Computed values

## scheelite-type strontium molybdate, gallium at the molybdenum position, 1 out of 4
HSE06 hybrid DFT results
calculated largest spacing between adjacent energy levels near the Fermi level: 2.476 eV
calculated energy gap between occupied and unoccupied states: 0.508 eV
total spin magnetic moment of the cell: 3 μB
largest atomic spin magnetic moment: 0.654 μB